r²SCAN gives Ti8Ni3Pd intermetallic (space group P4/mmm) an ε2 at 3 eV excluding the intraband (Drude) term of 14 and an ε2 at 5 eV excluding the intraband (Drude) term of 9.3.

r²SCAN gives Li3Er2YSe6 (space group C2/m) an effective mass of electrons along the crystallographic a axis of 0.41 mₑ, an effective mass of electrons along the crystallographic b axis of 0.41 mₑ and an electron effective mass perpendicular to the ab plane of 0.55 mₑ.